First-principles data

Crystal & Space group & Functional & Alloy formation enthalpy from the I-42d parent compounds In2PBi and Tl2PBi [meV atom⁻¹] \\
\hline
Bi2In3P2Tl & C2 & DFT-HSE06 & 2.287 \\
BiInPTl & Cc & DFT-HSE06 & 3.084 \\